Simulation summary

Nb₅CN₄ [R3̄m, no. 166], pressurized to 6 GPa by DFT (r2SCAN) (remark: doubtful) => density of states within about 0.2 eV of the Fermi level 0.438 states/eV per atom
intermetallic Ti₆CoPt [I4/mmm, no. 139], biaxially strained by -1% in the (001) plane by MS-PBEl (remark: doubtful: the average over energy may be far from the value at the Fermi level itself, and can even change the other way) => density of states within about 0.2 eV of the Fermi level 1.170 states/eV per atom
titanium vanadium platinum nitride (Ti₂VPtN) [P4/mmm, no. 123], biaxially strained by -1.5% in the (110) plane by LDA (VWN) => density of states within about 0.2 eV of the Fermi level 0.689 states/eV per atom
Ga₂SeTe₂ [R3̄m, no. 166], using the Sb₂SeTe₂ cell parameters by r2SCAN+rVV10 => density of states within about 0.2 eV of the Fermi level 0.482 states/eV per atom
intermetallic Sr₃Zn₂Sn₂ [Immm, no. 71], biaxially strained by -3% in the (001) plane by DFT (r2SCAN) => density of states within about 0.2 eV of the Fermi level 0.544 states/eV per atom, energy relative to the unstrained cell 14.82 meV/atom, mean in-plane stress, positive in tension -2.402 GPa
intermetallic Ru₂AgNiAl₄ [P4mm, no. 99] by BLYP+SOC => density of states within about 0.2 eV of the Fermi level 0.455 states/eV per atom
CrIr3Ru2 [Amm2], -1.5% uniaxial strain along [010] by vdW-DF-cx => density of states within about 0.2 eV of the Fermi level 0.761 states/eV per atom
intermetallic Ta₃Cr₂Mo₄ [P3̄m1, no. 164] by hybrid DFT (HSE06) (remark: doubtful) => density of states within about 0.2 eV of the Fermi level 0.468 states/eV per atom
LaFe2Ga [P63/mmc] by DFT (r2SCAN) (remark: doubtful: two programs disagree under PBEsol) => density of states within about 0.2 eV of the Fermi level 0.645 states/eV per atom, spin polarisation near the Fermi level 2.56 %, largest spin moment on one atom 2.583 μB
strontium copper tin germanide (Sr₂Cu₂SnGe₃) [Amm2, no. 38] by LDA+SOC => density of states within about 0.2 eV of the Fermi level 0.356 states/eV per atom
Ca2Rh3Pt [R-3m], at 2.5 GPa by DFT (PBEsol) => density of states within about 0.2 eV of the Fermi level 0.798 states/eV per atom
WMoTe4, sheet by DFT (PBEsol) => density of states within about 0.2 eV of the Fermi level 0.204 states/eV per atom
TiWIrCu [Pm] by DFT (r2SCAN) => density of states within about 0.2 eV of the Fermi level 0.568 states/eV per atom
vanadium gallium oxide (VGaO₃) [P6₃/mmc, no. 194] by DFT (r2SCAN) (remark: doubtful: the run may have ended in a false, metastable or unconverged electronic or spin state) => density of states within about 0.2 eV of the Fermi level 0.947 states/eV per atom, spin polarisation near the Fermi level 100 %, largest spin moment on one atom 1.931 μB
dizirconium silicide [I4/mcm, no. 140], [110] axis strained uniaxially by +1.2% by DFT (r2SCAN) => density of states within about 0.2 eV of the Fermi level 0.455 states/eV per atom, energy relative to the unstrained cell 1.728 meV/atom, uniaxial stress, positive in tension 2.443 GPa
BaNdV2O5 [P4/mmm], on the lattice of BaNdMn2O5 by MS-B86bl (remark: doubtful) => density of states within about 0.2 eV of the Fermi level 0.894 states/eV per atom, spin polarisation near the Fermi level 82.86 %